aqueous [TiCl$_4$(H$_2$O)$_2$]⁰/⁻ redox couple | r2SCAN-D4/SMD//B3LYP-D4 with 12 explicit outer waters (remark: the method's mean absolute error on like measurements is 0.30 V) | standard-state reduction potential referenced to SHE: -0.10 V
reduction half-reaction of [WOF$_3$(OH)(H$_2$O)]⁻ in aqueous solution, [WOF$_3$(OH)(H$_2$O)]⁻ + H⁺ + e⁻ → [WF$_3$(OH)$_2$(H$_2$O)]⁻ | r2SCAN-D4/SMD//B3LYP-D4 with no outer waters (remark: the same calculation in ωB97M-V/SMD missed its lab check; the method's mean absolute error on like measurements is 0.26 V; a species may have a lower form) | standard-state reduction potential referenced to SHE: -1.29 V
aqueous half-reaction [Cu(NO3)3(H2O)2]⁻ + e⁻ ⇌ [Cu(NO3)3]²⁻ + 2 H2O, ligand, in any protonation state: nitrate | ωB97M-V/C-PCM//B3LYP-D4 with no outer waters and a literature proton hydration energy (remark: the same calculation in ωB97M-V/SMD missed its lab check) | standard-state reduction potential referenced to SHE: 0.46 V
aqueous [GeF$_2$(OH)$_4$]²⁻/[GeOF$_2$]²⁻ couple (2 H⁺ and 2 e⁻ consumed, 3 H$_2$O released) | r2SCAN-D4/SMD//B3LYP-D4 with 12 explicit outer waters (remark: the method's mean absolute error on like measurements is 0.30 V) | standard-state reduction potential referenced to SHE: -0.43 V
aqueous half-reaction [VOF$_3$(H$_2$O)]⁻ + H$_2$O + H⁺ + e⁻ → [VF$_3$(OH)(H$_2$O)$_2$]⁻ | ωB97M-V/SMD//B3LYP-D4 with no outer waters (remark: this method missed its lab check; the method's mean absolute error on like measurements is 0.49 V) | standard-state reduction potential referenced to SHE: 0.24 V
aqueous half-reaction [As(C2O4)(OH)4]⁻ + 2 e⁻ ⇌ [AsO2(C2O4)]³⁻ + 2 H2O, ligand, in any protonation state: oxalate | ωB97M-V/SMD//B3LYP-D4 with no outer waters and a literature proton hydration energy (remark: this method missed its lab check; the method's mean absolute error on like measurements is 0.49 V) | standard-state reduction potential referenced to SHE: -0.36 V
2-electron reduction of aqueous [PtCl(OH)$_4$(H$_2$O)]⁻ to [PtCl(OH)$_2$(H$_2$O)]⁻ with uptake of 2 H⁺ and loss of 2 H$_2$O | r2SCAN-D4/SMD//B3LYP-D4 with 12 explicit outer waters (remark: the method's mean absolute error on like measurements is 0.30 V) | standard-state reduction potential referenced to SHE: 0.70 V
aqueous [TeO$_2$F(OH)$_3$]²⁻/[TeO$_2$F(OH)]²⁻ couple (2 H⁺ and 2 e⁻ consumed, 2 H$_2$O released) | r2SCAN-D4/SMD//B3LYP-D4 with 12 explicit outer waters (remark: the method's mean absolute error on like measurements is 0.30 V) | standard-state reduction potential referenced to SHE: 0.91 V